DFT results

| Formula | Case | Theory | Remark | Initial-state chemical shift of the O 1s binding energy from its mean in the defect-free film [eV] | ΔEB(O 1s, initial state) with respect to the same site in the defect-free cell [eV] |
|---|---|---|---|---|---|
| amorphous InGaZnO₄ quenched at 270 K/ps | O atom (of a hydroxyl; neighbours Ga at 1.94 Å (which has 5 O), Zn at 2.05 Å (5 O); H at 0.967 Å; 0.97 Å from the defect) at interstitial H (charge -1; as a hydroxyl; nearest metals Zn at 2.4 Å, Ga at 2.4 Å, Ga at 2.8 Å, Ga at 3.4 Å and Ga at 3.6 Å) | r2SCAN | not checked against measurements; a learned potential made the glass; metals trap two of the electrons, and in HSE06 such forms are almost never as stable as charge +1; includes a lasting rearrangement of the glass; without the cell's charged background, about 0.2 eV higher per unit of positive charge; with the core hole its sign may differ | 0.11 | 0.77 |